## tetragonal Nb₅Ge₃
r2SCAN results
density ρ: 8.43 g/cm³
energy relative to competing phases: -38 meV atom⁻¹
cohesion energy: 6.03 eV/atom
density of states at the Fermi level: 0.41 per eV per atom
lab value: density 8.55 g/cm³ (W5Si3 type, X-ray density)

## Fe₅Ni in Cmmm
r²SCAN+rVV10 results
density ρ: 8.13 g/cm³
energy relative to competing phases: 8 meV atom⁻¹
cohesion energy: 4.97 eV/atom
density of states at the Fermi level: 0.52 per eV per atom

## CaMg₃ in Fm3̄m
r2SCAN results
density ρ: 1.81 g/cm³
energy relative to competing phases: 44 meV atom⁻¹
cohesion energy: 1.86 eV/atom
density of states at the Fermi level: 0.46 per eV per atom

## Ag₂ZnGaF₇ in Imma
r2SCAN results
density ρ: 5.55 g/cm³
energy relative to competing phases: 3 meV atom⁻¹
cohesion energy: 3.66 eV/atom

## YRhIn in P-62m
r2SCAN results
density ρ: 8.03 g/cm³
energy relative to competing phases: 6 meV atom⁻¹
cohesion energy: 4.82 eV/atom
density of states at the Fermi level: 0.59 per eV per atom

## LaPdIn₄ in Cmcm
r2SCAN results
density ρ: 8.08 g/cm³
energy relative to competing phases: -14 meV atom⁻¹
cohesion energy: 3.57 eV/atom
density of states at the Fermi level: 0.32 per eV per atom

## PdIn₇V₈O₃₂ in P1̄
HSE06 results
density ρ: 4.69 g/cm³
energy relative to competing phases: 17 meV atom⁻¹

## Li₃Ca₃In₈ in Immm
r²SCAN+rVV10 results
density ρ: 5.17 g/cm³
energy relative to competing phases: 64 meV atom⁻¹
cohesion energy: 2.78 eV/atom
density of states at the Fermi level: 0.29 per eV per atom

## Sc₃Pt₂In₃ in P6̄2m
r²SCAN+rVV10 results
density ρ: 9.03 g/cm³
energy relative to competing phases: -29 meV atom⁻¹
cohesion energy: 5.06 eV/atom
density of states at the Fermi level: 0.55 per eV per atom

## BaY₂NiO₅ in Immm
r2SCAN results
density ρ: 6.14 g/cm³
energy relative to competing phases: 11 meV atom⁻¹
cohesion energy: 6.28 eV/atom

## Mo₂Be₃B₂ in C2/m
r2SCAN results
density ρ: 6.11 g/cm³
energy relative to competing phases: 7 meV atom⁻¹
cohesion energy: 5.35 eV/atom
density of states at the Fermi level: 0.25 per eV per atom

## Nb4V2Si5 in Ibam
r2SCAN results
density ρ: 6.35 g/cm³
energy relative to competing phases: -15 meV atom⁻¹
cohesion energy: 5.99 eV/atom
density of states at the Fermi level: 0.56 per eV per atom

## Ba₁₆ZrSn₇S₃₂ in P1
r²SCAN+rVV10 results
density ρ: 4.28 g/cm³
energy relative to competing phases: 12 meV atom⁻¹
cohesion energy: 4.68 eV/atom

## h-ZrRuP
r2SCAN results
density ρ: 8.12 g/cm³
energy relative to competing phases: 17 meV atom⁻¹
cohesion energy: 6.33 eV/atom
density of states at the Fermi level: 0.76 per eV per atom

## Hf3TlN in Pm-3m
r2SCAN results
density ρ: 14.13 g/cm³
cohesion energy: 5.84 eV/atom
density of states at the Fermi level: 0.724 per eV per atom

## Co₁₄Au in P4₂/mnm
r2SCAN results
density ρ: 9.84 g/cm³
energy relative to competing phases: 154 meV atom⁻¹
cohesion energy: 4.49 eV/atom
density of states at the Fermi level: 0.86 per eV per atom

## wurtzite-derived Zn₃WN₄
LDA results
density ρ: 7.75 g/cm³
energy relative to competing phases: -123 meV atom⁻¹

## ullmannite-type PdSbS in P2₁3
r2SCAN results
density ρ: 7.10 g/cm³
energy relative to competing phases: -46 meV atom⁻¹
cohesion energy: 3.65 eV/atom
density of states at the Fermi level: 0.35 per eV per atom

## ZrNb2C3 in Immm
r2SCAN results
density ρ: 7.35 g/cm³
energy relative to competing phases: 17 meV atom⁻¹
cohesion energy: 7.65 eV/atom
density of states at the Fermi level: 0.30 per eV per atom

## CaPdSn₂ in Cmcm
r2SCAN results
density ρ: 6.86 g/cm³
energy relative to competing phases: -11 meV atom⁻¹
cohesion energy: 3.84 eV/atom
density of states at the Fermi level: 0.31 per eV per atom

## Nb₃Sb₂Te₅ in I4̄3m
r²SCAN+rVV10 results
density ρ: 8.06 g/cm³
energy relative to competing phases: -22 meV atom⁻¹
cohesion energy: 4.34 eV/atom

## Ba₂Cd₆In in P3̄m1
r²SCAN+rVV10 results
density ρ: 7.11 g/cm³
energy relative to competing phases: 32 meV atom⁻¹
cohesion energy: 2.00 eV/atom
density of states at the Fermi level: 0.48 per eV per atom

## In₂GeTe in P4̄m2
r²SCAN+rVV10 results
density ρ: 5.55 g/cm³
cohesion energy: 3.17 eV/atom

## SrWN₃ in P1
r2SCAN results
density ρ: 7.25 g/cm³
energy relative to competing phases: 53 meV atom⁻¹
cohesion energy: 5.64 eV/atom

## K2FeF5 in Pnma
r²SCAN+U results
density ρ: 3.18 g/cm³
energy relative to competing phases: -16 meV atom⁻¹
lab value: K2FeF5 (orthorhombic, Pn2_1a, Pna21): density 3.16 g/cm³ (measured density)

## NbRh in P2/m
r2SCAN results
density ρ: 10.37 g/cm³
energy relative to competing phases: 18 meV atom⁻¹
cohesion energy: 6.37 eV/atom
density of states at the Fermi level: 0.97 per eV per atom

## AgZn₂AlS₄ in I4̄2m
r2SCAN results
density ρ: 4.02 g/cm³
energy relative to competing phases: 13 meV atom⁻¹
cohesion energy: 3.58 eV/atom

## Hf₂Ti₃C₄ in C2/m
r2SCAN results
density ρ: 8.17 g/cm³
energy relative to competing phases: 23 meV atom⁻¹
cohesion energy: 7.33 eV/atom
density of states at the Fermi level: 0.33 per eV per atom

## Sm₃SiS₆Cl in P2₁
r2SCAN results
density ρ: 4.74 g/cm³
energy relative to competing phases: 19 meV atom⁻¹
lab value: Sm3SiS6Cl (hexagonal): density 4.796 g/cm³ (single crystal, calculated from X-ray cell)

## PbBiO(AsO₄) in C2/m
r2SCAN results
density ρ: 7.87 g/cm³
energy relative to competing phases: 14 meV atom⁻¹
cohesion energy: 4.19 eV/atom

## V4Mo2O13 in P1
r²SCAN+U results
density ρ: 4.25 g/cm³

## NaCdVO₄ in Cmcm
r2SCAN results
density ρ: 4.44 g/cm³
energy relative to competing phases: -35 meV atom⁻¹
cohesion energy: 4.80 eV/atom